Computed values

crystal; space group; method; calculated bandgap energy [eV]
C6H6BClO2; P2_1/c; hybrid DFT (HSE06); 4.71
C10H8CdN6Se2; P2_1/c; r2SCAN+rVV10; 2.77
Na2LiNpO4; P2/m; DFT (r2SCAN); 1.20
K2SbF5; Cmcm; hybrid DFT (HSE06); 6.08